Simulation summary

At the DFT (r2SCAN) level, a Zn atom (bonded to 3 O; to 4 O without the defect; 3.08 Å from the defect) at interstitial H (charge +1; as a hydroxyl; nearest metals Ga at 2.5 Å, In at 2.7 Å, In at 2.7 Å, In at 2.8 Å and Zn at 3.1 Å) in low-density amorphous InGaZnO₄ (5.53 g/cm³) (remark: such values missed their lab check; a learned potential made the glass) shows a zinc-67 quadrupolar coupling C_Q of 49.6 MHz and an asymmetry parameter η of the electric field gradient tensor of 0.81.